formula & system & theory & remark & result \\
\hline
Se-site-doped 2H-MoSe2 (P63/mmc) with an atomic ratio Sb/(Se + Sb) of 2.08% (6.7×10²⁰ cm⁻³) & layered bulk, neutral dopants in a periodic supercell, undoped r2SCAN+rVV10 lattice parameters, without SOC & LAK on r2SCAN+rVV10 geometries & not checked against measurements; the sampled k-points may miss some valleys & Fermi level below the valence band edge (undoped host with as many holes in jellium) 0.293 eV \\
Si3Ge in the P-4m2 structure with 2.08% substitution of Si by Be (7.5×10²⁰ cm⁻³) & long-range-ordered alloy, q = 0 dopant with periodic images, nearest neighbors 2 Si and 2 Ge, r2SCAN lattice of the undoped host, site point group mm2, no SOC & r2SCAN & not checked against measurements; another form is close in energy, and other methods may prefer it & Fermi level below the valence band edge 0.395 eV; Fermi level below the conduction band edge 0.865 eV \\